First-principles data

- hexagonal ReB2, -0.5% axial strain in the [0001] direction: GGA-PBEsol resistivity from phonons at 300 K (in the basal plane) 11.88 μΩ cm, resistivity from phonons at 300 K (along c) 2.777 μΩ cm, electron-phonon coupling constant λ 0.216, electrons' mean free path at 300 K 18.58 nm
- RbK3F4 [Pm-3m]: GGA-PBEsol shear modulus (Hill average) 17.08 GPa, Young's modulus (Hill average) 43.66 GPa, highest zone-centre vibration of the computed cell 222.7 cm⁻¹, energy of mixing from KF and RbF in the Fm-3m structure 10.13 meV/atom, Poisson's ratio (Hill average) 0.278, longitudinal speed of sound in a polycrystal 4.326 km/s
- GaBAs2 [R3m], +3% uniaxial strain along [0001], other dimensions held: PET-OMat-S (machine-learned potential) energy relative to the unstrained cell 9.449 meV/atom, uniaxial stress, positive in tension 5.251 GPa
- TiSiC2 [P-4m2, No. 115]: DFT-LDA (remark: without LO-TO splitting) top optical phonon 774 cm⁻¹
- TiVRu2 [Fm-3m, No. 225]: GGA-PBE (remark: doubtful) density of states within about 0.4 eV of the Fermi level 0.950 states/eV per atom
- famatinite Cu3SbS4 [I-42m, No. 121], sheared by +2.25% between the [110] and [001] axes: revPBE density of states within about 0.2 eV of the Fermi level 0.306 states/eV per atom, energy relative to the unstrained cell 1.141 meV/atom, shear stress 0.788 GPa
- zinc-blende CdSe [F-43m], +1% biaxial strain in the (001) plane: GGA-PBEsol Poisson's ratio (Hill average) 0.359, longitudinal speed of sound in a polycrystal 3.539 km/s, transverse speed of sound in a polycrystal 1.661 km/s, elastic Debye temperature 182.8 K [lab value: unstrained CdSe (P63mc): Poisson's ratio 0.37, longitudinal speed of sound 3.86 km/s (300 K), transverse speed of sound 1.59 km/s, Debye temperature 181 K]
- rorisite (CaFCl), biaxially strained by +3% in the (001) plane, cell otherwise fixed: GGA-PBEsol (remark: doubtful) hole mass (harmonic mean over directions) 1.620 m_e